{"formula": "Sn₅Ge₃Si₄", "sg": "P3m1", "case": "under uniaxial strain of -4.5% in the [11̄00] direction", "xc": "PET-OMat-S (machine-learned potential)", "E_strained − E_unstrained [meV/atom]": 13.93, "uniaxial stress (tension positive) [GPa]": -3.468}
{"formula": "boron nitride", "sg": "F4̄3m", "case": "(001) in-plane biaxial strain of +2%, no out-of-plane cell relaxation", "xc": "PBE0", "calculated energy gap [eV]": 6.2, "observed": "unstrained BN (cubic, F-43m): band gap = 6.4 eV"}
{"formula": "bismuth scandate", "sg": "Pm3̄m", "case": "P = 5 GPa", "xc": "AM05", "remark": "doubtful: it includes the strain energy of another functional's geometry", "enthalpy with the R3c phase taken as zero [meV/atom]": 311.5}
{"formula": "MgGeZnO3", "sg": "P3m1", "case": "on the lattice of MgCdZnO3", "xc": "LDA", "m_e* [m0]": 0.47}
{"formula": "VSSe", "case": "free-standing 2D crystal, biaxial strain ε_∥ = +1%", "xc": "LDA", "calculated energy gap [eV]": 0.0}
{"formula": "HfSn3S7Se", "sg": "P3m1", "case": "at 6 GPa", "xc": "HSE06@PBE", "calculated energy gap [eV]": 1.1}
{"formula": "Zn₂PBr", "case": "free-standing 2D crystal", "xc": "revPBE+SOC", "remark": "doubtful", "ionization potential (IP) [eV]": 4.1}
{"formula": "MgIrAs2", "sg": "R3m", "xc": "PET-OMat-S (machine-learned potential)", "mean atomic volume [Å³ per atom]": 24}
{"formula": "W4Mo3N7", "sg": "P-6m2", "case": "+2.4% biaxial strain in the (11-20) plane", "xc": "PBEsol", "N(E) within ~0.4 eV of E_F [states/eV per atom]": 0.565, "E_strained − E_unstrained [meV/atom]": 27.15, "mean in-plane stress (negative in compression) [GPa]": 17.47}
{"formula": "HfZrO4", "sg": "P21/m", "xc": "PBE0@PBE", "calculated energy gap [eV]": 7.0}
{"formula": "Ru₃ZnN", "sg": "Pm3̄m", "xc": "PET-OMat-S (machine-learned potential)", "aggregate compressional wave velocity V_P [km s⁻¹]": 6.316, "S-wave velocity of the polycrystalline material [km s⁻¹]": 3.445, "Debye temperature Θ_D from the average sound velocity [K]": 488.7}
{"formula": "Sr2NiB2O6", "sg": "P21/c", "xc": "PBE+U", "cell parameter a [Å]": 5.901, "b-axis lattice constant [Å]": 8.860, "unit-cell parameter c [Å]": 6.157, "lattice angle β of the conventional cell [°]": 117.8}
{"formula": "HfTiW₂Mo₂", "sg": "Imm2", "xc": "PET-MAD-S 1.6 (machine-learned potential)", "formation energy from the elements [eV per atom]": -0.1}
{"formula": "PbZnSeTe", "sg": "Fmmm", "case": "P = 6 GPa", "xc": "r²SCAN", "N(E) within ~0.2 eV of E_F [states/eV per atom]": 0.395}
{"formula": "TaZrCN", "sg": "P3m1", "case": "under uniaxial strain of +2.4% in the [11̄00] direction", "xc": "LDA+SOC", "N(E) within ~0.2 eV of E_F [states/eV per atom]": 0.699, "⟨v_F⟩ [10⁵ m/s]": 2.981}
{"formula": "RbKSn₂O₃", "sg": "R3̄m", "case": "-1% equibiaxial strain in (0001)", "xc": "PBEsol", "remark": "without LO-TO splitting", "top zone-centre optical mode [cm-1]": 695}